First-principles data

At the HSE06 ΔSCF on r2SCAN+rVV10 geometries level, a surface Hf atom (bonded to 6 O and H, and to C of the adsorbate; 1.8 Å below the adsorbate-free surface's top heavy atom) beside intact adsorbed BMe3 on hydroxylated (-111) surface of monoclinic HfO2 with 2.3 terminal and 2.3 bridging OH groups per nm² (coverage 0.76 × 10¹⁴ cm⁻²) (remark: its lab check passed, but had no case like this; less sure for a transition metal in a compound) shows a core-level Hf 4f7/2 binding-energy shift (relative to the substrate's own line) of 0.20 eV.